compound & system & method & remark & activation energy for Ir vacancy migration along [-101] [eV] & activation energy for Ir vacancy migration along [1-21] [eV] & E_m^SIA along [-101] for Ir [eV] & E_m^SIA along [1-21] for Ir [eV] \\
\hline
Ir self-diffusion along the coincidence interface of Ir(111) with O-terminated α-quartz SiO2(0001) & 13:4 heterointerface supercell, azimuthal angle 13.9°, misfit strain of -0.4% and -0.4% accommodated in SiO2 & DFT-r2SCAN & this method missed its lab check; an idealized interface; metastable, as the host can rebuild around the defect & 2.15 & 2.15 & 2.05 & 2.05 \\